Simulation summary

amorphous InGaZnO4, O atom (neighbours Ga at 1.83 Å (which has 4 O), Zn at 2.06 Å (5 O), In at 2.12 Å (5 O), Zn at 2.14 Å (5 O)), sample 5, generated by quenching, no defect introduced, smeared by 1 eV, energy axis anchored to the peak position measured for ZnO
functional: r²SCAN with half a core hole
remark: not checked against measurements; a learned potential made the glass
peak cross-section of the O K-edge absorption (1st of 2 peaks): 1.46 Mb
peak cross-section of the O K-edge absorption (2nd of 2 peaks): 0.85 Mb